Calculated properties

A vacancy on the N sublattice (V_N) in wurtzite AlN (charge -2, spin 1/2, about Cs symmetry, nucleus: Al with 3 N at 1.93 to 1.96 Å, 2.74 Å from the atom with the most spin) was studied in PBEsol on HSE06 geometries (remark: rough, as it's sensitive to the k-mesh; the isotropic part lacks core polarization), where its isotropic hyperfine parameter a for ²⁷Al equals 4.44 MHz and its axial part b of the aluminum-27 hyperfine interaction (A∥ = A_iso + 2b) equals -2.52 MHz.